Relaxed structures from a DFT study of an O vacancy near the interface of amorphous HfO2 on monolayer MoS2

They can include metastable forms and reference structures, such as a clean host or a free molecule. Learned potentials proposed many of the starting structures, and made any amorphous part.

A periodic cell (H8Hf46Mo16O95S32), relaxed in r2SCAN+rVV10:
197
Lattice="12.6898 0 0 0 10.9897 0 0 0 19.6023" pbc="T T T"
S 1.368 1.466 1.535
S 4.515 1.476 1.535
S 7.682 1.466 1.498
S 10.892 1.473 1.536
S 6.102 4.203 1.52
S 9.305 4.185 1.517
S 12.48 4.191 1.52
S 10.887 6.931 1.47
S 1.371 6.956 1.505
S 4.505 6.982 1.541
S 7.69 6.953 1.485
S 2.96 9.728 1.516
S 6.103 9.736 1.542
S 9.3 9.731 1.489
S 12.495 9.717 1.473
S 2.94 4.205 1.556
Mo 9.285 6.037 3.034
Mo 1.369 8.789 3.049
Mo 7.695 8.786 3.037
Mo 10.905 8.777 3.004
Mo 12.471 0.528 3.07
Mo 2.939 0.554 3.094
Mo 6.109 0.563 3.085
Mo 9.273 0.557 3.052
Mo 1.36 3.289 3.105
Mo 4.53 3.299 3.096
Mo 7.7 3.297 3.057
Mo 10.884 3.302 3.089
Mo 2.943 6.044 3.087
Mo 6.112 6.047 3.058
Mo 12.471 6.037 3.051
Mo 4.53 8.805 3.087
S 9.308 9.672 4.54
S 1.334 1.442 4.634
S 10.851 1.444 4.63
S 7.7 1.476 4.624
S 6.133 4.227 4.621
S 9.281 4.227 4.617
S 12.462 4.233 4.637
S 1.357 6.963 4.62
S 4.544 6.964 4.628
S 7.71 6.965 4.591
S 10.864 6.96 4.567
S 2.936 9.701 4.635
S 6.136 9.707 4.633
S 12.471 9.669 4.579
S 4.529 1.468 4.652
S 2.957 4.22 4.661
H 9.002 10.106 6.648
H 11.373 7.421 6.835
H 8.987 3.395 7.139
O 2.484 2.025 7.233
O 11.904 10.654 7.286
O 9.146 10.755 7.349
O 12.054 2.566 7.356
H 6.286 5.419 7.384
O 12.176 7.493 7.372
Hf 10.716 1.18 7.501
O 1.575 4.742 7.621
O 6.683 6.29 7.555
O 3.632 6.605 7.607
O 5.32 3.855 7.774
O 4.303 9.76 7.825
O 8.923 2.816 7.92
O 1.902 9.745 7.982
O 5.163 1.064 8.245
Hf 3.586 4.714 8.233
Hf 3.095 0.486 8.297
Hf 1.037 2.831 8.336
O 11.034 4.949 8.385
Hf 12.656 9.272 8.41
O 7.553 8.947 8.481
Hf 6.579 2.572 8.633
Hf 0.1 5.809 8.56
Hf 3.256 8.184 8.645
Hf 5.977 10.191 8.83
O 1.3 7.477 9.091
O 7.493 0.654 9.238
O 1.025 1.087 9.29
Hf 7.183 7.017 9.259
O 10.443 0.713 9.417
O 9.1 6.398 9.425
O 10.701 8.825 9.418
Hf 9.097 10.04 9.385
O 2.996 3.185 9.567
O 7.447 4.392 9.562
Hf 9.585 4.37 9.613
O 5.279 8.052 9.594
O 0.664 4.239 9.966
O 3.642 5.575 10.125
O 3.158 0.17 10.302
O 12.167 6.518 10.437
O 0.438 9.67 10.375
O 5.943 2.513 10.508
O 11.135 3.174 10.575
O 3.051 8.276 10.794
O 8.431 8.516 10.849
O 5.79 10.553 10.771
Hf 10.197 7.331 10.931
O 8.56 2.64 10.996
O 6.486 6.207 11.104
Hf 1.153 0.501 11.174
Hf 0.874 7.887 11.183
Hf 10.306 1.546 11.295
Hf 4.599 6.92 11.322
O 8.874 10.909 11.305
Hf 7.108 1.046 11.405
Hf 2.834 4.023 11.383
O 10.241 5.315 11.396
Hf 6.804 4.142 11.539
Hf 12.178 4.661 11.623
Hf 4.034 10.152 11.812
O 1.46 5.511 11.991
O 1.758 2.299 12.091
O 11.636 8.221 12.136
O 12.039 0.749 12.192
O 4.82 4.288 12.234
O 5.22 8.579 12.5
O 2.077 10.245 12.479
Hf 8.246 9.281 12.754
O 6.829 2.413 13.025
O 8.166 4.658 13.021
O 9.272 7.379 12.993
O 4.506 0.548 13.075
O 1.506 7.893 13.058
O 3.734 6.55 13.181
O 7.125 10.868 13.173
O 9.796 1.684 13.284
O 12.301 3.604 13.384
O 9.942 9.823 13.519
O 2.719 4.064 13.669
O 12.211 6.185 13.753
Hf 1.736 6.105 14.032
Hf 11.168 0.355 14.125
Hf 1.307 2.604 14.13
Hf 11.04 7.948 14.06
O 6.002 5.965 14.189
Hf 8.515 2.993 14.271
Hf 1.6 9.48 14.337
Hf 5.881 0.871 14.434
Hf 4.59 4.501 14.397
Hf 8.048 6.259 14.377
Hf 5.006 7.762 14.353
O 7.195 8.298 14.4
O 12.254 9.603 14.538
O 1.701 0.527 14.681
O 3.505 9.081 14.938
O 4.753 2.515 15.067
O 9.999 6.157 15.143
Hf 11.549 4.752 15.205
O 12.441 1.766 15.339
O 0.926 4.566 15.369
O 7.516 1.763 15.532
O 10.165 3.241 15.466
O 7.791 4.503 15.494
O 3.391 5.856 15.493
O 1.271 7.651 15.463
O 5.723 10.259 15.661
O 10.201 0.504 15.814
O 9.909 8.683 15.885
O 2.249 2.581 16.115
O 5.267 7.756 16.38
O 11.96 6.44 16.544
O 7.867 6.879 16.464
O 5.245 4.485 16.561
Hf 7.146 8.838 16.58
Hf 1.262 0.735 16.712
Hf 4.036 9.533 16.887
Hf 11.204 2.055 17.032
Hf 4.223 2.511 17.036
Hf 10.122 7.071 17.128
O 8.093 10.505 17.126
O 11.812 4.029 17.176
O 3.262 0.432 17.268
Hf 1.206 3.97 17.323
Hf 7.18 5.028 17.319
Hf 0.732 7.638 17.325
O 12.119 0.046 17.366
Hf 3.781 6.028 17.446
Hf 10.251 10.158 17.367
Hf 7.711 1.508 17.505
O 2.952 8.016 17.698
O 5.742 1.534 17.817
O 1.624 5.91 17.906
O 0.537 2.178 18.007
O 3.239 4.019 18.02
O 11.554 8.446 17.95
O 7.795 3.388 18.117
O 9.746 1.223 18.18
O 9.123 5.616 18.226
O 8.893 8.479 18.231
O 5.743 9.318 18.162
O 5.647 6.035 18.489
H 9.482 4.887 18.748
H 5.967 10.038 18.768
H 5.825 6.712 19.155
H 8.727 8.337 19.171

A periodic cell (H8Hf46Mo16O95S32), relaxed in r2SCAN+rVV10:
197
Lattice="12.6898 0 0 0 10.9897 0 0 0 19.6023" pbc="T T T"
S 1.373 1.416 1.539
S 4.52 1.423 1.542
S 7.689 1.416 1.504
S 10.896 1.424 1.534
S 9.307 4.142 1.516
S 12.487 4.146 1.522
S 6.105 4.157 1.523
S 1.378 6.905 1.516
S 7.692 6.907 1.494
S 10.892 6.89 1.477
S 2.965 9.674 1.527
S 6.108 9.675 1.546
S 9.302 9.683 1.501
S 12.498 9.668 1.483
S 2.946 4.157 1.563
S 4.51 6.929 1.554
Mo 9.29 5.993 3.04
Mo 10.905 8.733 3.019
Mo 2.944 0.502 3.104
Mo 6.117 0.508 3.092
Mo 9.283 0.509 3.061
Mo 12.473 0.484 3.078
Mo 1.364 3.24 3.111
Mo 4.537 3.248 3.105
Mo 7.705 3.249 3.062
Mo 10.891 3.255 3.088
Mo 2.948 5.994 3.102
Mo 6.119 5.997 3.071
Mo 12.474 5.99 3.061
Mo 1.374 8.739 3.062
Mo 7.703 8.739 3.052
Mo 4.536 8.752 3.102
S 1.338 1.394 4.648
S 7.706 1.427 4.631
S 10.858 1.404 4.633
S 6.139 4.174 4.633
S 9.288 4.179 4.621
S 12.465 4.183 4.644
S 1.358 6.914 4.636
S 4.549 6.912 4.647
S 7.718 6.915 4.607
S 10.867 6.911 4.58
S 9.313 9.628 4.561
S 12.474 9.625 4.594
S 6.141 9.657 4.649
S 4.536 1.415 4.662
S 2.96 4.166 4.672
S 2.94 9.65 4.65
H 9.008 10.109 6.669
H 11.273 7.437 6.941
H 9.001 3.406 7.148
O 2.482 2.044 7.225
O 12.05 2.575 7.338
O 11.887 10.662 7.267
O 9.135 10.781 7.349
H 6.278 5.428 7.409
O 12.134 7.511 7.37
Hf 10.71 1.192 7.53
O 6.688 6.3 7.545
O 1.572 4.761 7.61
O 3.625 6.618 7.618
O 5.311 3.871 7.779
O 4.294 9.787 7.813
O 8.929 2.815 7.918
O 1.891 9.772 7.964
O 5.157 1.084 8.248
Hf 3.087 0.511 8.305
Hf 1.026 2.85 8.336
Hf 3.578 4.725 8.256
O 11.008 4.977 8.355
Hf 12.646 9.288 8.406
O 7.55 8.965 8.475
Hf 6.575 2.586 8.644
Hf 0.087 5.819 8.562
Hf 3.242 8.213 8.632
Hf 5.967 10.204 8.835
O 1.284 7.504 9.066
O 7.486 0.668 9.239
O 1.022 1.104 9.285
Hf 7.183 7.031 9.256
O 10.451 0.714 9.431
O 9.096 6.421 9.424
O 10.692 8.84 9.411
Hf 9.086 10.053 9.396
O 2.97 3.197 9.576
O 7.452 4.404 9.556
Hf 9.587 4.39 9.61
O 5.279 8.077 9.574
O 0.599 4.256 9.918
O 3.667 5.564 10.144
O 3.154 0.183 10.308
O 12.173 6.538 10.441
O 0.428 9.696 10.362
O 5.935 2.531 10.511
O 11.116 3.186 10.574
O 3.043 8.293 10.768
O 8.425 8.531 10.848
O 5.779 10.567 10.771
Hf 10.197 7.346 10.936
O 8.548 2.651 10.999
O 6.479 6.219 11.095
Hf 1.15 0.52 11.179
Hf 0.866 7.922 11.176
Hf 10.298 1.561 11.309
Hf 4.598 6.961 11.302
O 8.865 10.925 11.308
Hf 7.095 1.059 11.414
Hf 2.893 4.012 11.423
O 10.242 5.332 11.386
Hf 6.819 4.156 11.548
Hf 12.182 4.669 11.627
Hf 4.025 10.181 11.837
O 1.479 5.462 11.977
O 1.763 2.309 12.088
O 11.63 8.25 12.13
O 12.035 0.76 12.194
O 4.848 4.255 12.263
O 5.22 8.598 12.489
O 2.065 10.253 12.476
Hf 8.245 9.293 12.758
O 6.843 2.429 13.03
O 8.179 4.676 13.025
O 9.27 7.391 12.99
O 1.503 7.887 13.04
O 4.518 0.604 13.055
O 3.742 6.548 13.146
O 7.122 10.878 13.174
O 9.796 1.695 13.292
O 12.297 3.597 13.376
O 9.941 9.834 13.519
O 2.748 4.047 13.678
O 12.201 6.176 13.704
Hf 1.756 6.099 14.009
Hf 11.171 0.361 14.131
Hf 1.308 2.606 14.135
Hf 11.046 7.952 14.059
O 6.011 5.958 14.185
Hf 8.526 3.015 14.276
Hf 5.014 7.753 14.338
Hf 5.888 0.888 14.439
Hf 4.612 4.486 14.422
Hf 8.049 6.28 14.385
O 7.183 8.313 14.396
Hf 1.596 9.477 14.359
O 12.248 9.603 14.543
O 1.7 0.537 14.668
O 3.529 9.084 14.856
O 4.77 2.513 15.106
O 9.995 6.169 15.137
Hf 11.556 4.772 15.193
O 12.439 1.763 15.338
O 0.93 4.569 15.347
O 1.307 7.612 15.424
O 7.519 1.785 15.531
O 10.175 3.261 15.467
O 7.8 4.524 15.503
O 3.411 5.859 15.472
O 5.704 10.289 15.654
O 10.189 0.526 15.813
O 9.921 8.702 15.876
O 2.252 2.584 16.106
O 5.241 7.781 16.37
O 11.969 6.496 16.485
O 7.848 6.915 16.468
O 5.26 4.509 16.578
Hf 7.093 8.876 16.588
Hf 1.276 0.705 16.701
Hf 3.936 9.537 16.833
Hf 11.225 2.069 17.035
Hf 4.219 2.477 17.068
Hf 10.14 7.097 17.116
O 8.076 10.524 17.139
O 11.824 4.056 17.172
O 3.298 0.497 17.288
Hf 1.216 3.972 17.308
Hf 7.18 5.058 17.32
Hf 0.772 7.695 17.285
O 12.103 0.071 17.376
Hf 3.784 6.023 17.434
Hf 10.252 10.171 17.355
Hf 7.734 1.541 17.499
O 2.979 7.983 17.727
O 5.776 1.557 17.868
O 1.629 5.92 17.872
O 11.563 8.459 17.95
O 0.543 2.187 18.009
O 3.245 4.01 18.031
O 7.805 3.423 18.132
O 5.674 9.401 18.147
O 9.75 1.25 18.188
O 9.141 5.643 18.226
O 8.904 8.499 18.234
O 5.651 6.084 18.5
H 5.878 10.233 18.599
H 9.511 4.869 18.668
H 5.828 6.855 19.053
H 8.764 8.348 19.175

A periodic cell (H8Hf46Mo16O95S32, charge -1, net moment 1 μB), relaxed in r2SCAN+rVV10:
197
Lattice="12.6898 0 0 0 10.9897 0 0 0 19.6023" pbc="T T T"
S 1.372 1.432 1.54
S 4.519 1.441 1.541
S 7.689 1.433 1.504
S 10.897 1.438 1.54
S 6.105 4.173 1.524
S 9.309 4.155 1.518
S 12.486 4.159 1.524
S 1.378 6.921 1.512
S 7.693 6.921 1.493
S 10.893 6.901 1.477
S 2.966 9.692 1.524
S 6.108 9.695 1.543
S 9.304 9.697 1.503
S 12.499 9.683 1.481
S 2.945 4.173 1.562
S 4.51 6.947 1.552
Mo 9.29 6.005 3.039
Mo 10.911 8.744 3.015
Mo 7.697 8.753 3.047
Mo 2.944 0.52 3.101
Mo 6.114 0.525 3.088
Mo 9.278 0.525 3.06
Mo 12.476 0.495 3.077
Mo 1.365 3.255 3.11
Mo 4.535 3.265 3.102
Mo 7.704 3.265 3.061
Mo 10.888 3.27 3.091
Mo 2.948 6.01 3.097
Mo 6.117 6.013 3.067
Mo 12.476 6.004 3.058
Mo 1.374 8.754 3.057
Mo 4.536 8.771 3.095
S 1.34 1.409 4.642
S 7.703 1.444 4.628
S 10.857 1.416 4.634
S 6.138 4.192 4.628
S 9.286 4.193 4.62
S 12.467 4.199 4.64
S 1.361 6.93 4.629
S 4.549 6.93 4.638
S 7.717 6.931 4.6
S 10.869 6.925 4.574
S 9.313 9.64 4.552
S 12.477 9.637 4.589
S 2.941 9.667 4.643
S 6.14 9.675 4.642
S 4.535 1.433 4.656
S 2.961 4.184 4.667
H 9.002 10.109 6.654
H 11.326 7.436 6.867
H 8.989 3.398 7.139
O 2.486 2.048 7.24
O 11.892 10.664 7.277
O 9.136 10.766 7.349
O 12.043 2.575 7.357
H 6.274 5.423 7.402
O 12.15 7.509 7.367
Hf 10.705 1.189 7.511
O 1.57 4.757 7.618
O 6.683 6.292 7.553
O 3.625 6.609 7.63
O 5.311 3.864 7.787
O 4.291 9.783 7.82
O 8.921 2.814 7.916
O 1.89 9.768 7.971
Hf 3.085 0.508 8.311
O 5.155 1.079 8.256
Hf 1.024 2.846 8.346
Hf 3.574 4.715 8.257
O 11.004 4.976 8.356
Hf 12.644 9.284 8.406
O 7.547 8.959 8.479
Hf 6.577 2.581 8.645
Hf 0.084 5.817 8.563
Hf 3.239 8.209 8.635
Hf 5.965 10.199 8.838
O 1.284 7.498 9.073
O 7.484 0.662 9.239
O 1.029 1.099 9.293
Hf 7.183 7.026 9.259
O 10.438 0.717 9.421
O 9.095 6.417 9.425
O 10.692 8.838 9.414
Hf 9.086 10.049 9.392
O 2.967 3.193 9.586
O 7.452 4.399 9.56
Hf 9.587 4.386 9.609
O 5.279 8.072 9.574
O 0.589 4.252 9.919
O 3.672 5.554 10.148
O 3.159 0.175 10.314
O 12.171 6.536 10.444
O 0.427 9.693 10.364
O 5.937 2.525 10.514
O 11.112 3.182 10.578
O 3.043 8.288 10.769
O 8.425 8.526 10.85
O 5.779 10.56 10.774
Hf 10.196 7.343 10.939
O 8.546 2.643 10.998
O 6.48 6.213 11.097
Hf 1.153 0.514 11.187
Hf 0.862 7.921 11.181
Hf 10.297 1.553 11.304
Hf 4.6 6.958 11.3
O 8.863 10.918 11.306
Hf 7.093 1.053 11.418
Hf 2.902 4.005 11.433
O 10.239 5.328 11.385
Hf 6.823 4.149 11.553
Hf 12.181 4.666 11.632
Hf 4.024 10.175 11.848
O 1.48 5.45 11.977
O 1.765 2.303 12.09
O 11.626 8.249 12.132
O 12.032 0.753 12.189
O 4.855 4.242 12.268
O 5.228 8.591 12.485
O 2.066 10.247 12.481
Hf 8.242 9.285 12.761
O 6.848 2.425 13.032
O 8.184 4.67 13.027
O 9.269 7.385 12.992
O 1.5 7.879 13.041
O 4.528 0.605 13.053
O 3.743 6.54 13.137
O 7.126 10.873 13.179
O 9.795 1.69 13.289
O 12.296 3.589 13.374
O 9.938 9.828 13.518
O 2.755 4.037 13.68
O 12.194 6.166 13.691
Hf 1.762 6.091 14.006
Hf 11.169 0.356 14.132
Hf 1.307 2.6 14.14
Hf 11.046 7.944 14.066
O 6.014 5.946 14.177
Hf 8.53 3.011 14.282
Hf 5.017 7.741 14.335
Hf 5.893 0.882 14.448
Hf 4.617 4.475 14.431
Hf 8.048 6.278 14.391
O 7.179 8.306 14.395
Hf 1.595 9.469 14.379
O 12.245 9.597 14.54
O 1.697 0.537 14.659
O 3.539 9.079 14.826
O 4.772 2.503 15.112
O 9.992 6.163 15.139
Hf 11.558 4.773 15.194
O 12.434 1.755 15.333
O 0.931 4.563 15.342
O 1.316 7.588 15.414
O 7.522 1.781 15.535
O 10.179 3.261 15.464
O 7.801 4.521 15.505
O 3.417 5.853 15.465
O 5.697 10.286 15.656
O 10.184 0.521 15.809
O 9.927 8.696 15.872
O 2.25 2.578 16.101
O 5.227 7.773 16.364
O 11.972 6.512 16.466
O 7.842 6.915 16.47
O 5.266 4.509 16.57
Hf 7.071 8.873 16.606
Hf 1.281 0.681 16.693
Hf 3.897 9.531 16.818
Hf 11.233 2.065 17.038
Hf 4.215 2.464 17.075
Hf 10.149 7.099 17.12
O 8.069 10.518 17.133
O 11.827 4.059 17.169
O 3.305 0.506 17.291
Hf 1.22 3.966 17.307
Hf 7.183 5.056 17.325
Hf 0.792 7.72 17.277
O 12.095 0.073 17.374
Hf 3.784 6.019 17.433
Hf 10.251 10.17 17.355
Hf 7.735 1.536 17.508
O 2.986 7.968 17.737
O 5.78 1.561 17.872
O 1.633 5.919 17.851
O 11.567 8.462 17.945
O 0.54 2.182 18.003
O 3.246 4.003 18.027
O 7.814 3.419 18.127
O 5.65 9.394 18.144
O 9.751 1.242 18.183
O 9.144 5.642 18.219
O 8.91 8.501 18.235
O 5.651 6.069 18.497
H 5.851 10.21 18.625
H 9.511 4.885 18.693
H 5.82 6.785 19.121
H 8.781 8.374 19.182

A periodic cell (H8Hf46Mo16O95S32, charge +2), relaxed in HSE06+D3(BJ):
197
Lattice="12.6898 0 0 0 10.9897 0 0 0 19.6023" pbc="T T T"
S 1.308 1.441 1.547
S 4.462 1.449 1.547
S 7.629 1.444 1.522
S 6.046 4.181 1.534
S 9.248 4.173 1.537
S 12.419 4.174 1.538
S 1.309 6.935 1.525
S 7.638 6.934 1.51
S 10.829 6.918 1.501
S 4.453 6.952 1.549
S 2.898 9.699 1.533
S 9.238 9.707 1.52
S 12.43 9.695 1.501
S 10.831 1.451 1.551
S 2.881 4.178 1.564
S 6.047 9.71 1.563
Mo 9.229 6.022 3.044
Mo 7.643 8.764 3.046
Mo 10.839 8.761 3.021
Mo 2.884 0.528 3.088
Mo 6.054 0.54 3.085
Mo 9.223 0.534 3.059
Mo 12.411 0.513 3.071
Mo 1.3 3.266 3.097
Mo 4.474 3.274 3.088
Mo 7.644 3.276 3.058
Mo 10.83 3.28 3.087
Mo 2.888 6.02 3.078
Mo 6.059 6.024 3.057
Mo 12.413 6.018 3.056
Mo 1.311 8.767 3.053
Mo 4.47 8.776 3.083
S 9.244 9.656 4.542
S 1.283 1.421 4.614
S 4.47 1.445 4.628
S 10.803 1.427 4.61
S 7.643 1.454 4.608
S 2.898 4.194 4.63
S 6.071 4.202 4.601
S 9.226 4.204 4.601
S 12.408 4.209 4.618
S 1.304 6.939 4.601
S 4.483 6.937 4.606
S 7.649 6.942 4.584
S 10.812 6.941 4.566
S 2.88 9.678 4.616
S 6.072 9.682 4.614
S 12.413 9.654 4.571
H 9.048 10.112 6.664
H 11.38 7.412 6.885
H 9.046 3.398 7.132
O 2.469 1.963 7.183
O 12.095 2.553 7.315
O 11.934 10.64 7.295
H 6.338 5.428 7.406
O 12.206 7.486 7.374
O 9.184 10.769 7.352
Hf 10.761 1.174 7.524
O 6.738 6.299 7.546
O 1.598 4.739 7.618
O 3.64 6.629 7.556
O 5.354 3.883 7.757
O 4.33 9.756 7.845
O 8.98 2.825 7.91
O 1.935 9.728 7.988
O 5.186 1.072 8.221
Hf 3.623 4.753 8.202
Hf 3.11 0.465 8.285
Hf 1.081 2.819 8.29
O 11.097 4.941 8.402
Hf 0.002 9.269 8.432
O 7.576 8.982 8.488
Hf 6.592 2.587 8.626
Hf 0.14 5.824 8.554
Hf 3.294 8.168 8.66
Hf 6.003 10.227 8.825
O 1.33 7.48 9.103
O 7.516 0.679 9.24
Hf 7.212 7.057 9.243
O 1.052 1.101 9.289
O 10.478 0.719 9.433
O 9.123 6.398 9.428
O 10.725 8.831 9.422
Hf 9.13 10.056 9.395
O 3.032 3.199 9.501
O 7.489 4.365 9.547
Hf 9.616 4.38 9.605
O 5.293 8.023 9.598
O 0.771 4.231 10.029
O 3.605 5.617 10.075
O 3.171 0.162 10.29
O 12.188 6.515 10.418
O 0.473 9.656 10.391
O 5.967 2.531 10.504
O 11.169 3.192 10.572
O 3.085 8.256 10.827
O 5.812 10.577 10.764
Hf 10.224 7.341 10.922
O 8.475 8.539 10.853
O 8.589 2.655 11.018
O 6.534 6.21 11.061
Hf 1.171 0.496 11.163
Hf 0.919 7.853 11.199
Hf 10.329 1.57 11.303
Hf 2.717 4.053 11.28
Hf 4.635 6.851 11.34
O 8.898 10.93 11.312
Hf 7.132 1.065 11.402
O 10.264 5.326 11.4
Hf 6.831 4.158 11.509
Hf 12.185 4.678 11.614
Hf 4.061 10.119 11.767
O 1.448 5.615 11.992
O 1.759 2.305 12.091
O 4.818 4.444 12.143
O 11.683 8.185 12.142
O 12.06 0.767 12.192
O 5.266 8.559 12.451
O 2.115 10.265 12.475
Hf 8.296 9.315 12.753
O 6.827 2.424 13.015
O 8.173 4.666 13.023
O 9.309 7.409 12.995
O 4.507 0.468 13.106
O 1.534 7.923 13.094
O 7.145 10.891 13.179
O 9.827 1.715 13.292
O 3.768 6.584 13.252
O 12.341 3.649 13.381
O 9.999 9.842 13.512
O 2.693 4.117 13.592
O 12.277 6.229 13.844
Hf 11.208 0.381 14.118
Hf 1.335 2.633 14.121
O 6.043 6.034 14.149
Hf 1.739 6.141 14.061
Hf 11.082 7.983 14.055
Hf 8.514 3.004 14.258
Hf 4.577 4.619 14.257
Hf 5.082 7.852 14.329
Hf 1.656 9.523 14.305
Hf 5.87 0.882 14.419
Hf 8.093 6.269 14.363
O 7.258 8.324 14.404
O 12.305 9.642 14.542
O 1.683 0.545 14.725
O 4.769 2.634 14.933
O 3.521 9.063 14.975
O 10.045 6.19 15.142
Hf 11.58 4.757 15.214
O 12.441 1.834 15.341
O 0.964 4.511 15.39
O 7.508 1.782 15.535
O 10.164 3.272 15.462
O 7.829 4.529 15.499
O 3.334 5.786 15.521
O 1.275 7.791 15.558
O 5.747 10.209 15.646
O 10.213 0.518 15.799
O 9.934 8.709 15.899
O 2.363 2.528 16.234
O 5.312 7.691 16.362
O 5.303 4.573 16.516
O 7.933 6.896 16.466
O 11.979 6.419 16.584
Hf 7.2 8.837 16.559
Hf 1.177 0.815 16.765
Hf 4.356 2.808 16.918
Hf 4.118 9.412 16.935
Hf 11.143 2.109 17.007
Hf 10.142 7.082 17.127
O 8.097 10.514 17.149
O 11.822 4.042 17.17
Hf 7.23 5.064 17.323
Hf 10.238 10.183 17.345
O 2.673 10.688 17.348
O 12.088 0.084 17.382
Hf 1.229 3.981 17.354
Hf 3.813 6.056 17.443
Hf 0.708 7.573 17.394
Hf 7.625 1.494 17.488
O 5.571 1.445 17.614
O 2.993 7.93 17.732
O 3.284 4.113 18.046
O 1.579 5.884 17.985
O 11.579 8.451 17.962
O 9.67 1.304 18.133
O 0.517 2.231 18.053
O 7.602 3.361 18.143
O 9.161 5.578 18.214
O 8.934 8.49 18.238
O 5.832 9.214 18.182
O 5.687 6.034 18.499
H 9.536 4.894 18.774
H 6.053 9.815 18.9
H 5.875 6.755 19.106
H 8.77 8.403 19.179
